DFT results

HSE06-D3(BJ)//r2SCAN+rVV10 gives the reaction O-GaMe2* + tBuOH → O-GaMe(OtBu)* + CH4 (co-reactant's ligand exchange; following O-H* + GaMe3 → O-GaMe2* + CH4; the grafted Ga is bonded to one O and one OH of the surface) on α-cristobalite SiO2(101) at a hydroxyl coverage of 4.9 nm⁻² (one OH per silanol Si) (1.63 nm² cell) a vacuum-referenced LUMO level of the slab after the step and desorption of any gaseous product of -1.01 eV.

r2SCAN+rVV10 gives a C atom (in C6H18HfN3; bonded to 3 H and N; one of 6 alike) of the adsorbed product of the step N-H* + Hf(NMe2)4 → N-Hf(NMe2)3* + HNMe2 on GaN(10-10) with one NH2 on each surface Ga atom and one H on each surface N atom (coverage 1.01 per nm²) (remark: the product may have lower forms) a shortest C–H bond of 1.09 Å, a d_max(C–H) of 1.10 Å, a bonded C–N distance of 1.45 Å and a height h above the top non-H atom of the adsorbate-free slab of 2.7 Å.